Simulation summary

At the ωB97X-D3(BJ) level, gaseous Nb(NMe2)3 (name: tris(dimethylamido)niobium) shows a shortest distance from the central niobium atom to a ligand nitrogen atom of 1.982 Å, a longest Nb–N distance from the central atom to a ligand of 1.996 Å, a minimum N-Nb-N angle of 110 deg and a θ_max(N–Nb–N) of 124 deg.